DFT results

the second transition state in the aqueous oxidation of the Si-C bond of Si(OH)2F-CH2SiH3 (a cluster model of SiC or SiCO) by HO2⁻ (3 further explicit waters, etchant at 1 mol/L, multistep oxidation; at this point: C-O forms, Si-C breaks, O-O breaks and H transfer) was studied in ωB97M-V/SMD//B3LYP-D4 (remark: probably too high, as this functional overestimates saddles with a long O-O bond), where its Si-C Wiberg bond order (bond to the leaving group) equals 0.38, its intrinsic atomic orbital charge on the central Si equals 1.88 e and its intrinsic atomic orbital charge on the leaving C equals -0.95 e.

Within ωB97M-V/SMD//B3LYP-D4, the third transition state in the aqueous cleavage of the Si-C bond of SiF3-CH3 (a cluster model of a low-k organosilicate) by F⁻ (6 further explicit waters, etchant at 1 mol/L, associative path; at this point: Si-C breaks and H transfer) is found to have a Si-C Wiberg bond order (bond to the leaving group) of 0.38, an intrinsic atomic orbital charge on the central Si of 1.97 e and an intrinsic atomic orbital charge on the leaving C of -0.91 e.

the second transition state in the aqueous cleavage of the Si-C bond of Si(OH)3-C6H5 (a cluster model of a low-k film, as made or after a plasma) by acid hydrolysis with H3O⁺ (3 further explicit waters, etchant at 1 mol/L, direct path with no adduct; at this point: Si-O forms and Si-C breaks) was studied in ωB97M-V/SMD//B3LYP-D4, where its Si-C Wiberg bond order (bond to the leaving group) equals 0.29, its intrinsic atomic orbital charge on the central Si equals 1.91 e, its intrinsic atomic orbital charge on the leaving C equals -0.37 e and its Si-O Wiberg bond order (forming bond) equals 0.12.

the second transition state in the aqueous oxidation of the Si-C bond of SiF3-CH2SiH3 (a cluster model of SiC or SiCO) by H2O2 (3 further explicit waters, etchant at 1 mol/L, multistep oxidation; at this point: Si-O forms, C-O forms, Si-C breaks, O-O breaks and H transfer) was studied in ωB97M-V/SMD//B3LYP-D4 (remark: probably too high, as this functional overestimates saddles with a long O-O bond), where its Si-C Wiberg bond order (bond to the leaving group) equals 0.51, its intrinsic atomic orbital charge on the central Si equals 1.98 e and its intrinsic atomic orbital charge on the leaving C equals -1.01 e.